Computed values

r2SCAN+rVV10 predicts that PbB$_2$F$_8$ (C2) has a net spin moment of 0.00 μ_B/atom.

r2SCAN+rVV10 predicts that sodium cobalt orthosilicate (Pc) has a net spin moment of 0.00 μ_B/atom.

r2SCAN gives the U-Ni-Os compound UNiOs (Imma) a net spin moment of 0.47 μ_B/atom.

r2SCAN+U gives K2MnPdF6 (Fm-3m) a net spin moment of 0.30 μ_B/atom.

r2SCAN+D3 predicts that Hg3Cl2 (I4/mmm) has a net spin moment of 0.00 μ_B/atom.

HSEsol predicts that SnCs$_2$I$_2$Br$_4$ (I4/mmm) has a net spin moment of 0.00 μ_B/atom.

r2SCAN+U predicts that the potassium silver chromium oxide KAgCrO$_4$ (Imma) has a net spin moment of 0.00 μ_B/atom.

r2SCAN+U predicts that the yttrium iron oxide Y$_4$Fe$_3$O$_{12}$ (P$\bar{1}$) (remark: the magnetic order is undecided) has a net spin moment of 0.00 μ_B/atom.

PBE gives dimagnesium iron hexahydride (Fm$\bar{3}$m) a net spin moment of 0.00 μ_B/atom.

r2SCAN+rVV10 gives MnCaNI (P$\bar{3}$m1) a net spin moment of 0.00 μ_B/atom.

PBE gives the Co-Pt-Al compound Co$_2$PtAl$_4$ (P4/mmm) a net spin moment of 0.11 μ_B/atom.

r2SCAN gives the sodium silicide NaSi$_6$ (Cmcm) a net spin moment of 0.00 μ_B/atom.